At the rev-vdW-DF2//r2SCAN+rVV10 level, the reaction [C5H13O2Si]* + Mo(CO)6 → [C5H13O2Si]Mo(CO)5* + CO at a full inhibitor layer of trimethoxy(propyl)silane (bound by Si(nPr)(OMe)3 → SiC5H13O2* + CH2O* + ½ H2; 2.0 per nm²) on clean W(110) surface (1.48 nm² supercell) (remark: not checked against measurements; an unconfirmed saddle) shows a transition-state energy (relative to the separated reactants) of 1.17 eV and an activation barrier (from the adsorbed state) of 1.73 eV. At the ωB97M-V//ωB97X-D3(BJ) level, the gas-phase dissociative electron attachment e⁻ + YMe2 → YMe + CH3⁻ (remark: not checked against measurements) shows a thermochemical threshold energy at 0 K of 2.27 eV. At the harmonic transition-state theory on r2SCAN+rVV10//rev-vdW-DF2 level, the reaction Ni(iPr-dad)* → Ni(CH3CH(CH3)NCHCHNC(CH3)CH3)* + H* on Ni(111) (iPr-dad: 1,4-diisopropyl-1,4-diazabutadiene) (remark: the same calculation in rev-vdW-DF2 missed its lab check on barriers) shows a log10 of the forward rate constant in s⁻¹ (200 °C) of 9.0, a log10 of the forward rate constant in s⁻¹ (300 °C) of 9.7, a log10 of the forward rate constant in s⁻¹ (400 °C) of 10.3 and a log10 of the backward rate constant in s⁻¹ (300 °C, per site at unit coverages) of 6.3. At the rev-vdW-DF2 with HSE06 band edges level, Hf on Mg's site in rutile MgF2 (space group P42/mnm) (with the pure elements as reservoirs) (remark: an unsure finite-size correction; not checked against measurements) shows a formation energy with Fermi level in mid gap of 0.44 eV and a most stable charge with Fermi level in mid gap of 2 e. At the LAK on r2SCAN geometries level, an In atom (neighbours O at 2.04, 2.11, 2.18, 2.21 and 2.23 Å; nearest metal Zn at 3.03 Å; 4.99 Å from the defect) at an O vacancy (charge +1; the missing O was bonded to 3 In; nearest metals In at 2.1 Å, In at 2.2 Å, In at 2.3 Å, Zn at 2.9 Å and Ga at 3.4 Å) in InGaZnO₄ (amorphous, quench rate = 3 K/ps) (remark: a learned potential made the glass; this form is never the stable one in HSE06) shows a net s spin on the atom (in its PAW sphere) of 0.008 electrons, a net p spin on the atom (in its PAW sphere) of 0.005 electrons and a net d spin on the atom (in its PAW sphere) of 0.001 electrons. At the PBEsol on r2SCAN geometries level, Si solute in hexagonal niobium mononitride (space group P6̄m2, no. 187) (rich limits from the elemental reference phases or the onset of spontaneous vacancy formation, neglecting secondary compound phases) (remark: not checked against measurements) shows an equilibrium activation energy of diffusion as an interstitial, from its most stable site (Nb-rich) of 7.02 eV and an equilibrium activation energy of diffusion as an interstitial, from its most stable site (N-rich) of 8.81 eV. According to transition-state theory on RPBE, an isolated Ag adatom at the A-type step (square microfacet) of Co(0001) (remark: the same calculation in r2SCAN+rVV10 missed its lab check on barriers) has a rate per path of hopping along the step's foot (25 °C) of 1e+10 s⁻¹ and a rate per path of hopping along the step's foot (100 °C) of 3e+10 s⁻¹. At the HSE06 on r2SCAN geometries level, SiO2 (space group P3121) (α-quartz structure, in compression along [2-1-10], other stresses relaxed) (remark: on a coarse k-mesh that may miss the band edges) shows a band gap (at r2SCAN's highest stress) of 7.84 eV.